| Compound | Space group | System | expt. | Method | Remark | Result |
|---|---|---|---|---|---|---|
| LiIrAl₂ | Fm3̄m | with the lattice vectors of LiIrGa₂ | - | r2SCAN+SOC | - | theoretical E_gap 0.00 eV |
| ordered Al₀.₅Ga₀.₅P | P4̄m2 | -2.25% uniaxial deformation along [110] | - | PBEsol | - | lowest optical-branch frequency at the BZ center (negative for an imaginary mode) 114.2 cm-1 |
| NiMn₂SnO₆ | R3 | under biaxial strain of +1.5% in the (0001) plane | - | PBE | - | atomic volume 11.0 Å³/atom |
| CdAsTe₃ | C2/m | under biaxial strain of -3% in the (001) plane | - | PBE+D3(BJ) | - | atomic volume 29.4 Å³/atom |
| SnSSe | P3̄m1 | under biaxial strain of -0.8% in the (0001) plane | unstrained SnSSe (CdI2 type (C6), P-3m1): a = 3.716 Å | PBE+D3(BJ) | - | unit-cell parameter a 3.725 Å; length of lattice vector c 11.90 Å; ρ 5.333 g/cm3; ⟨d_NN⟩ 2.633 Å; minimum distance from Se to its nearest neighbors 2.696 Å; maximum distance from Se to its first-shell neighbors 2.696 Å |
| ordered Bi₂Ga₀.₅Al₀.₅Sb₃ | Pm | - | - | r2SCAN | - | ρ 7.126 g/cm3; ⟨d_NN⟩ 2.837 Å; unit-cell parameter a 7.686 Å; unit cell dimension b 4.349 Å; length of lattice vector c 11.90 Å; β angle of the conventional unit cell 103.1 degrees |
| Ba₂NbSnO₆ | P4/mmm | - | - | r2SCAN | - | ρ 6.852 g/cm3; ⟨d_NN⟩ 2.228 Å; unit-cell parameter a 5.852 Å; length of lattice vector c 4.120 Å; mean bond length between the Nb site and its 6 nearest neighbours 2.055 Å |
| AlB5P6 | Cm | +0.8% uniaxial strain along [100] | - | GFN1-xTB (tight binding) | doubtful | average electron effective mass 0.16 m_e |